Relaxed structures from a DFT study of S on Te's site at the Te core of the 30° Shockley partial in CdTe (F-43m)

They can include metastable forms and reference structures, such as a clean host or a free molecule. Learned potentials proposed many of the starting structures, and made any amorphous part.

The defect in the dipole's cell (Cd288STe287, charge +3, net moment 1 μB), relaxed in r2SCAN:
576
Lattice="24.8616 -22.7179 1.0841 23.4425 22.7179 -1.3517 0 0 18.5481" pbc="T T T"
Cd 33.166 11.85 -0.661
Cd 17.094 11.773 -0.558
Te 17.129 14.626 -0.551
Te 27.874 7.08 -0.458
Cd 22.466 7.983 -0.455
Cd 30.532 8.049 -0.531
Te 22.462 10.825 -0.491
Te 30.508 10.879 -0.548
Cd 25.14 11.785 -0.489
Te 25.168 14.626 -0.459
Cd 19.822 15.557 -0.468
Cd 27.839 15.592 -0.5
Cd 27.952 4.25 -0.366
Te 19.892 18.407 -0.381
Te 27.895 18.432 -0.406
Cd 22.584 19.371 -0.357
Cd 25.545 0.462 -0.167
Te 30.857 -0.512 -0.145
Cd 33.473 0.508 -0.145
Cd 23.056 -3.335 0.053
Cd 31.1 -3.35 0.096
Cd 17.597 0.477 0.082
Te 36.625 -4.201 0.197
Cd 36.601 -7.083 0.313
Cd 15.078 -3.518 0.535
Cd 12.385 -7.112 0.598
Cd 39.337 -3.381 0.609
Te 12.376 -4.269 0.703
Te 9.72 -8.038 0.75
Cd 7.11 -3.299 0.87
Te 39.604 -0.505 0.923
Te 47.629 -0.504 0.881
Cd 12.34 0.467 0.855
Cd 44.972 0.459 0.934
Te 7.299 -0.462 0.976
Cd 4.631 0.498 1.062
Te 15.006 -0.673 1.261
Te 4.872 3.324 1.315
Cd 7.57 4.251 1.315
Cd 39.952 4.366 1.329
Te 12.959 3.217 1.411
Te 7.646 7.094 1.421
Te 39.923 7.172 1.415
Cd 10.329 8.036 1.536
Cd 37.234 0.75 1.566
Te 37.249 3.507 1.638
Cd 34.523 8.104 1.631
Te 34.512 10.921 1.65
Cd 13.064 11.805 1.626
Cd 15.695 4.111 1.728
Te 15.719 6.973 1.708
Te 31.883 7.104 1.786
Cd 18.404 7.95 1.808
Te 18.428 10.803 1.764
Te 26.488 10.851 1.83
Cd 21.112 11.76 1.825
Cd 29.157 11.805 1.778
Te 21.154 14.609 1.848
Te 29.159 14.639 1.816
Te 21.259 3.285 1.911
Cd 31.924 4.281 1.867
Te 23.842 7.071 1.868
Cd 26.517 8.017 1.858
Cd 23.836 15.571 1.864
Cd 26.586 19.399 1.925
Te 29.294 3.284 1.961
Cd 23.935 4.242 1.955
Te 23.91 18.416 1.954
Te 19.058 -0.571 2.244
Te 26.855 -0.498 2.184
Te 34.861 -0.503 2.186
Cd 21.68 0.491 2.169
Cd 29.511 0.459 2.166
Cd 24.405 -18.455 2.45
Te 24.388 -4.271 2.387
Te 32.492 -4.262 2.432
Cd 27.062 -3.331 2.368
Te 21.724 -19.428 2.523
Te 24.471 -15.618 2.535
Cd 27.153 -14.665 2.5
Te 27.176 -11.823 2.525
Cd 29.86 -10.888 2.534
Te 29.85 -8.04 2.489
Cd 24.465 -7.11 2.488
Cd 32.536 -7.122 2.541
Cd 19.124 -3.409 2.469
Cd 35.185 -3.37 2.479
Cd 19.172 -14.636 2.631
Te 35.234 -11.833 2.607
Cd 21.824 -10.887 2.579
Te 21.788 -8.051 2.562
Te 37.947 -8.046 2.647
Te 19.14 -11.812 2.681
Cd 16.463 -7.346 2.714
Te 16.53 -4.518 2.695
Cd 13.751 -10.898 2.849
Cd 40.646 -7.152 2.849
Te 13.739 -8.072 2.893
Te 40.705 -4.288 2.927
Cd 43.42 -3.369 3.023
Cd 8.38 -7.123 3.083
Cd 11.063 -3.373 3.061
Te 11.052 -0.524 3.144
Te 8.4 -4.292 3.177
Te 43.61 -0.52 3.237
Cd 40.995 0.51 3.25
Te 3.363 -0.479 3.418
Cd 8.442 0.536 3.366
Cd 0.688 0.465 3.469
Te 41.186 3.316 3.635
Te 8.902 3.326 3.656
Cd 11.633 4.202 3.744
Cd 38.578 8.1 3.747
Te 11.685 7.044 3.843
Te 35.891 7.201 3.941
Cd 35.851 4.402 3.971
Cd 14.381 7.966 4.012
Te 14.403 10.824 3.953
Cd 33.163 11.836 3.982
Te 15.076 -0.698 4.064
Te 17.192 3.242 4.068
Te 19.797 7.054 4.134
Cd 30.528 8.04 4.11
Te 22.467 10.837 4.148
Te 30.504 10.87 4.091
Cd 17.09 11.763 4.077
Te 17.127 14.619 4.083
Cd 27.838 15.592 4.144
Te 33.276 3.314 4.193
Cd 19.878 4.222 4.208
Te 27.868 7.075 4.179
Cd 22.483 7.998 4.184
Cd 25.145 11.789 4.151
Te 25.167 14.63 4.181
Cd 19.819 15.552 4.166
Te 27.899 18.432 4.235
Te 25.283 3.285 4.289
Cd 27.943 4.245 4.272
Te 19.89 18.402 4.254
Cd 22.582 19.367 4.278
Te 22.877 -0.496 4.545
Te 30.862 -0.51 4.501
Cd 17.696 0.485 4.461
Cd 25.537 0.464 4.51
Cd 33.479 0.508 4.496
Cd 28.412 -18.449 4.734
Te 28.42 -4.268 4.7
Cd 23.07 -3.329 4.714
Cd 31.101 -3.348 4.738
Te 25.729 -19.416 4.76
Cd 20.431 -18.446 4.849
Te 28.491 -15.611 4.815
Cd 31.183 -14.679 4.836
Cd 25.831 -10.885 4.843
Te 25.807 -8.044 4.813
Cd 28.487 -7.112 4.802
Te 20.409 -4.296 4.823
Te 36.622 -4.207 4.835
Te 20.466 -15.616 4.945
Cd 23.148 -14.664 4.86
Te 23.151 -11.828 4.898
Te 31.213 -11.83 4.853
Cd 33.903 -10.901 4.934
Te 33.913 -8.039 4.869
Cd 20.453 -7.134 4.892
Cd 15.102 -3.531 4.898
Cd 17.809 -10.931 5.035
Cd 36.598 -7.089 4.95
Te 17.792 -8.104 5.071
Te 15.109 -11.798 5.163
Cd 12.411 -7.167 5.241
Cd 39.335 -3.384 5.247
Te 12.431 -4.334 5.313
Cd 12.543 0.475 5.308
Te 9.728 -8.055 5.384
Cd 7.123 -3.32 5.52
Te 47.624 -0.507 5.501
Te 39.604 -0.507 5.563
Cd 44.968 0.461 5.561
Te 7.341 -0.485 5.747
Cd 4.665 0.487 5.775
Te 13.066 3.187 6.026
Te 4.895 3.318 5.964
Cd 7.592 4.259 5.998
Cd 39.949 4.37 5.969
Te 7.663 7.097 6.078
Te 39.918 7.176 6.057
Cd 37.237 0.751 6.21
Cd 10.378 7.962 6.201
Te 37.247 3.507 6.279
Te 15.735 6.986 6.338
Cd 34.526 8.11 6.269
Te 34.524 10.927 6.29
Cd 13.062 11.797 6.261
Cd 15.784 4.126 6.362
Te 31.886 7.104 6.425
Cd 18.416 7.962 6.446
Te 18.431 10.813 6.402
Cd 29.16 11.813 6.415
Cd 31.924 4.282 6.505
Te 23.84 7.06 6.506
Cd 26.514 8.014 6.496
Te 26.492 10.851 6.467
Cd 21.115 11.763 6.466
Te 21.151 14.611 6.487
Te 29.178 14.649 6.451
Cd 23.831 15.568 6.505
Te 21.232 3.282 6.555
Te 29.292 3.285 6.599
Cd 23.915 4.225 6.595
Te 23.902 18.411 6.591
Cd 26.579 19.382 6.566
Te 26.863 -0.501 6.841
Te 34.863 -0.503 6.829
Cd 21.461 0.463 6.814
Cd 29.517 0.462 6.811
Te 18.781 -0.509 6.867
Te 24.393 -4.271 7.045
Cd 27.066 -3.334 7.016
Cd 24.405 -18.455 7.082
Cd 27.151 -14.663 7.134
Te 29.849 -8.04 7.125
Cd 24.465 -7.11 7.135
Te 32.492 -4.262 7.071
Cd 35.186 -3.37 7.117
Cd 19.012 -3.349 7.098
Te 21.723 -19.427 7.159
Te 24.47 -15.619 7.171
Te 35.25 -11.89 7.248
Te 27.173 -11.822 7.161
Cd 21.826 -10.881 7.226
Cd 29.857 -10.887 7.162
Te 21.789 -8.047 7.217
Cd 32.535 -7.12 7.174
Cd 19.173 -14.649 7.282
Te 19.15 -11.827 7.35
Te 37.948 -8.054 7.281
Cd 16.408 -7.107 7.349
Te 16.348 -4.27 7.315
Cd 13.764 -10.875 7.498
Cd 40.647 -7.155 7.483
Te 13.741 -8.048 7.567
Te 40.707 -4.29 7.562
Cd 8.403 -7.109 7.716
Cd 43.422 -3.369 7.659
Cd 11.137 -3.342 7.659
Te 11.519 -0.544 7.742
Te 8.463 -4.273 7.809
Te 43.619 -0.521 7.873
Cd 41.003 0.509 7.886
Cd 8.805 0.475 8.029
Te 3.303 -0.494 8.056
Cd 0.641 0.471 8.101
Te 8.994 3.292 8.296
Te 41.188 3.316 8.27
Cd 11.759 4.033 8.444
Cd 38.578 8.115 8.388
Te 11.733 6.928 8.498
Cd 35.848 4.411 8.61
Te 35.892 7.21 8.581
Cd 14.387 7.964 8.648
Te 14.404 10.823 8.588
Cd 33.16 11.83 8.618
Cd 30.524 8.036 8.746
Te 30.501 10.866 8.728
Cd 17.09 11.767 8.714
Te 17.127 14.623 8.721
Te 17.151 3.27 8.752
Te 33.274 3.317 8.832
Te 19.797 7.048 8.772
Te 27.865 7.07 8.816
Cd 22.481 7.994 8.819
Te 22.471 10.835 8.784
Cd 25.148 11.789 8.788
Te 25.173 14.63 8.817
Cd 19.819 15.557 8.806
Cd 27.846 15.594 8.777
Te 25.273 3.282 8.927
Cd 19.851 4.208 8.86
Cd 27.935 4.239 8.908
Te 19.892 18.406 8.892
Te 27.915 18.433 8.867
Cd 22.587 19.368 8.919
Te 14.65 -0.581 9.091
Te 22.808 -0.493 9.139
Te 30.862 -0.509 9.146
Cd 17.341 0.464 9.127
Cd 25.479 0.457 9.129
Cd 33.478 0.511 9.138
Te 28.422 -4.271 9.346
Cd 23.019 -3.324 9.34
Te 25.724 -19.415 9.393
Cd 28.408 -18.448 9.364
Te 28.489 -15.61 9.446
Cd 28.49 -7.116 9.442
Te 20.346 -4.26 9.431
Cd 31.101 -3.347 9.377
Cd 20.434 -18.447 9.491
Cd 23.151 -14.664 9.499
Cd 31.171 -14.656 9.466
Te 23.155 -11.828 9.541
Te 31.213 -11.814 9.483
Cd 25.834 -10.885 9.484
Cd 33.909 -10.899 9.546
Te 25.809 -8.044 9.456
Te 33.917 -8.039 9.497
Cd 20.426 -7.098 9.525
Te 36.626 -4.209 9.47
Te 20.471 -15.617 9.594
Cd 36.603 -7.092 9.585
Cd 17.79 -10.864 9.656
Te 17.752 -8.032 9.666
Cd 14.961 -3.327 9.656
Te 15.108 -11.783 9.812
Cd 12.382 -7.136 9.902
Cd 39.337 -3.385 9.881
Te 9.714 -8.064 10.027
Te 12.337 -4.312 10.021
Cd 7.143 -3.317 10.146
Te 39.603 -0.508 10.194
Te 47.629 -0.507 10.155
Cd 44.972 0.454 10.206
Te 7.339 -0.475 10.267
Cd 4.667 0.492 10.349
Te 4.901 3.321 10.584
Cd 7.597 4.27 10.593
Cd 39.953 4.376 10.603
Te 7.664 7.108 10.688
Te 39.923 7.182 10.69
Cd 37.24 0.757 10.84
Cd 10.376 7.983 10.771
Te 13.117 3.184 10.861
Te 37.25 3.513 10.913
Cd 34.524 8.117 10.91
Te 34.519 10.935 10.933
Cd 13.068 11.796 10.898
Cd 15.76 4.219 11.047
Te 15.76 7.059 10.991
Te 18.445 10.841 11.04
Cd 31.918 4.283 11.142
Te 23.84 7.062 11.145
Te 31.884 7.107 11.064
Cd 18.449 7.995 11.084
Cd 26.513 8.013 11.134
Te 26.491 10.849 11.106
Cd 21.131 11.781 11.1
Cd 29.16 11.808 11.053
Te 21.165 14.626 11.123
Te 29.168 14.643 11.092
Cd 23.848 15.581 11.14
Te 21.23 3.287 11.197
Te 29.286 3.285 11.236
Cd 23.911 4.226 11.234
Te 23.925 18.424 11.227
Cd 26.604 19.403 11.198
Cd 21.419 0.459 11.422
Cd 29.486 0.459 11.442
Te 18.732 -0.482 11.461
Te 26.826 -0.498 11.461
Te 34.87 -0.502 11.463
Cd 13.586 0.386 11.489
Cd 27.042 -3.331 11.646
Cd 24.409 -18.459 11.721
Te 24.364 -4.261 11.668
Te 32.499 -4.263 11.705
Cd 18.982 -3.307 11.731
Te 21.728 -19.434 11.795
Te 24.477 -15.624 11.806
Cd 27.157 -14.667 11.77
Te 27.182 -11.827 11.796
Cd 29.865 -10.89 11.803
Te 21.774 -8.029 11.841
Te 29.857 -8.043 11.762
Cd 24.453 -7.099 11.766
Cd 32.541 -7.121 11.804
Cd 35.191 -3.37 11.753
Cd 19.167 -14.611 11.913
Te 35.25 -11.874 11.865
Cd 21.818 -10.865 11.856
Te 37.949 -8.054 11.919
Te 16.333 -4.272 11.942
Te 19.133 -11.785 11.972
Cd 16.398 -7.106 11.987
Cd 13.752 -10.853 12.142
Cd 40.647 -7.155 12.122
Te 13.727 -8.025 12.22
Te 40.705 -4.29 12.2
Cd 43.42 -3.371 12.296
Cd 8.389 -7.112 12.354
Cd 11.071 -3.298 12.382
Te 8.419 -4.282 12.463
Te 43.608 -0.523 12.509
Cd 40.994 0.509 12.52
Cd 8.534 0.567 12.615
Te 3.372 -0.475 12.692
Te 11.145 -0.48 12.687
Cd 0.695 0.463 12.738
Te 41.187 3.314 12.903
Te 8.932 3.36 12.928
Cd 38.584 8.114 13.021
Cd 11.675 4.224 13.07
Te 11.697 7.068 13.129
Cd 35.852 4.412 13.245
Te 35.896 7.212 13.216
Te 14.408 10.841 13.235
Cd 14.392 7.983 13.305
Cd 33.166 11.86 13.26
Te 17.201 3.297 13.387
Te 19.811 7.078 13.417
Cd 30.526 8.048 13.385
Te 22.478 10.848 13.423
Te 30.51 10.88 13.368
Cd 17.096 11.773 13.357
Cd 25.156 11.799 13.427
Te 17.13 14.627 13.36
Cd 19.823 15.558 13.442
Cd 27.851 15.603 13.419
Te 33.277 3.319 13.465
Cd 19.883 4.248 13.507
Cd 27.933 4.242 13.548
Te 27.868 7.075 13.455
Cd 22.497 8.011 13.462
Te 25.179 14.638 13.457
Te 19.893 18.407 13.528
Te 27.915 18.442 13.512
Cd 22.586 19.37 13.547
Te 25.27 3.283 13.565
Te 22.768 -0.485 13.768
Te 30.863 -0.511 13.763
Cd 17.524 0.509 13.839
Cd 25.448 0.453 13.758
Cd 33.478 0.513 13.765
Te 25.735 -19.418 14.029
Cd 28.419 -18.452 13.993
Te 28.421 -4.271 13.965
Cd 23.002 -3.314 13.974
Cd 31.101 -3.349 14.006
Te 14.882 -0.454 13.952
Cd 20.433 -18.448 14.117
Te 28.497 -15.613 14.082
Cd 23.153 -14.665 14.127
Cd 31.187 -14.677 14.102
Te 31.217 -11.828 14.121
Cd 25.838 -10.886 14.112
Te 25.812 -8.046 14.076
Te 33.917 -8.033 14.131
Cd 28.492 -7.114 14.071
Te 20.325 -4.247 14.058
Te 36.627 -4.206 14.108
Te 20.473 -15.618 14.208
Te 23.159 -11.829 14.159
Cd 33.905 -10.893 14.168
Cd 20.42 -7.087 14.154
Cd 36.603 -7.088 14.221
Cd 14.989 -3.26 14.235
Cd 17.789 -10.836 14.297
Te 17.74 -8 14.318
Te 15.116 -11.782 14.439
Cd 39.339 -3.382 14.52
Cd 12.389 -7.076 14.556
Te 9.727 -8.029 14.668
Te 12.376 -4.238 14.694
Cd 7.134 -3.289 14.794
Te 39.605 -0.506 14.835
Te 47.622 -0.504 14.768
Cd 44.966 0.461 14.831
Te 7.361 -0.455 14.988
Cd 4.685 0.49 15.046
Cd 12.39 0.403 15.129
Te 4.883 3.324 15.234
Cd 39.952 4.366 15.239
Cd 7.58 4.254 15.261
Te 7.65 7.099 15.349
Te 39.925 7.172 15.323
Te 12.955 3.209 15.425
Cd 10.333 8.047 15.419
Cd 37.236 0.75 15.478
Te 37.249 3.507 15.549
Cd 34.529 8.121 15.543
Cd 13.067 11.814 15.538
Cd 15.687 4.09 15.634
Te 15.722 6.964 15.631
Te 34.529 10.939 15.564
Te 31.889 7.111 15.697
Cd 18.402 7.95 15.723
Te 18.428 10.805 15.68
Te 26.504 10.863 15.743
Cd 21.111 11.759 15.738
Cd 29.172 11.839 15.689
Te 29.202 14.679 15.728
Te 21.24 3.28 15.841
Cd 31.925 4.287 15.776
Te 23.846 7.066 15.786
Cd 26.519 8.026 15.772
Te 21.151 14.608 15.761
Cd 23.83 15.568 15.776
Cd 26.574 19.384 15.833
Te 29.295 3.286 15.869
Cd 23.921 4.23 15.879
Te 23.899 18.411 15.863
Te 26.853 -0.502 16.063
Te 34.862 -0.503 16.097
Cd 21.447 0.455 16.104
Cd 29.508 0.461 16.064
Te 18.765 -0.493 16.216
Cd 24.407 -18.455 16.349
Te 24.381 -4.271 16.277
Te 32.494 -4.262 16.339
Cd 27.056 -3.334 16.272
Te 21.725 -19.427 16.428
Te 24.475 -15.619 16.439
Cd 27.156 -14.664 16.4
Te 27.179 -11.823 16.43
Cd 29.863 -10.888 16.433
Te 21.789 -8.047 16.45
Te 29.853 -8.04 16.396
Cd 24.465 -7.109 16.391
Cd 32.538 -7.121 16.44
Cd 35.187 -3.37 16.388
Cd 19.005 -3.327 16.391
Cd 19.175 -14.644 16.536
Te 35.237 -11.823 16.509
Cd 21.832 -10.881 16.482
Te 19.153 -11.821 16.574
Te 37.95 -8.039 16.559
Cd 16.396 -7.027 16.637
Te 16.308 -4.177 16.617
Cd 13.769 -10.863 16.77
Te 13.752 -8.032 16.836
Cd 40.65 -7.147 16.76
Te 40.71 -4.284 16.838
Cd 43.426 -3.365 16.933
Cd 8.423 -7.04 16.992
Cd 11.122 -3.089 17.005
Te 8.492 -4.195 17.101
Te 43.622 -0.517 17.148
Cd 41.004 0.508 17.16
Te 3.291 -0.492 17.312
S 11.276 -0.487 17.258
Cd 8.829 0.426 17.281
Cd 0.633 0.475 17.369
Te 41.19 3.314 17.542
Te 8.949 3.271 17.565
Cd 11.612 4.301 17.676
Cd 38.581 8.094 17.655
Te 11.678 7.12 17.757
Cd 35.849 4.404 17.88
Te 35.892 7.203 17.85
Cd 14.392 7.982 17.925
Te 14.407 10.838 17.867
Te 17.13 3.196 18.018
Te 33.274 3.315 18.101
Cd 19.832 4.186 18.129
Te 19.78 7.025 18.05
Te 25.294 3.286 18.2
Te 22.888 -0.505 18.375
Cd 28.398 -18.441 18.633
Te 28.418 -4.27 18.603
Te 25.715 -19.411 18.667
Te 28.483 -15.604 18.722
Cd 31.168 -14.656 18.742
Te 25.808 -8.045 18.716
Cd 28.49 -7.116 18.71
Te 20.395 -4.305 18.664
Cd 20.436 -18.447 18.758
Cd 23.155 -14.666 18.766
Te 23.156 -11.829 18.801
Te 31.209 -11.812 18.761
Cd 25.837 -10.887 18.752
Cd 33.896 -10.878 18.825
Te 33.912 -8.021 18.775
Cd 20.455 -7.141 18.782
Te 20.472 -15.617 18.852
Cd 17.806 -10.914 18.897
Te 17.782 -8.085 18.88
Te 15.116 -11.804 19.07
